Calculated properties

At the DFT (PBEsol) level, a (10-10)-oriented stage-1 LiC<sub>6</sub> surface (11.2 Å film) shows an average nearest-neighbor distance ⟨d<sub>NN</sub>⟩ of 1.512 Å, a distance between the top and bottom atomic planes of the slab of 9.835 Å and a min. internuclear distance of 1.295 Å.
At the DFT (PBEsol) level, a (101)-oriented fct iron platinum surface (8.7 Å film) shows an average nearest-neighbor distance ⟨d<sub>NN</sub>⟩ of 2.606 Å, a distance between the top and bottom atomic planes of the slab of 6.487 Å and a min. internuclear distance of 2.604 Å.
According to DFT (PBEsol), the (11-20) surface of BaZrPI [R3m] (8.1 Å film) has an average nearest-neighbor distance ⟨d<sub>NN</sub>⟩ of 2.758 Å, a distance between the top and bottom atomic planes of the slab of 7.437 Å and a min. internuclear distance of 2.462 Å.
At the DFT (PBE) level, the (10-10) surface plane of sodium niobium sulfide NaNbS<sub>2</sub> [P6<sub>3</sub>/mmc, no. 194] (5.9 Å film) shows an average nearest-neighbor distance ⟨d<sub>NN</sub>⟩ of 2.534 Å, a distance between the top and bottom atomic planes of the slab of 4.778 Å and a min. internuclear distance of 2.461 Å.
At the DFT (PBE) level, the (010) surface of FeCoB [Ima2] (7.6 Å film) shows an average nearest-neighbor distance ⟨d<sub>NN</sub>⟩ of 2.031 Å, a distance between the top and bottom atomic planes of the slab of 6.570 Å and a min. internuclear distance of 1.812 Å.
According to DFT (PBEsol), a (111)-oriented L12 MgAg<sub>3</sub> surface (4.7 Å film) has an average nearest-neighbor distance ⟨d<sub>NN</sub>⟩ of 2.869 Å, a distance between the top and bottom atomic planes of the slab of 2.372 Å and a min. internuclear distance of 2.866 Å.
At the DFT (PBEsol) level, the (010) surface plane of copper germanium selenide (Cu<sub>2</sub>GeSe<sub>3</sub>) [Cc, no. 9] (5.9 Å film) shows an average nearest-neighbor distance ⟨d<sub>NN</sub>⟩ of 2.377 Å, a distance between the top and bottom atomic planes of the slab of 4.415 Å and a min. internuclear distance of 2.361 Å.
At the DFT (PBE) level, the (010) surface plane of indium gallium antimonide In<sub>2</sub>GaSb<sub>3</sub> [Imm2, no. 44] (20.7 Å film) shows an average nearest-neighbor distance ⟨d<sub>NN</sub>⟩ of 2.760 Å, a distance between the top and bottom atomic planes of the slab of 18.75 Å and a min. internuclear distance of 2.693 Å.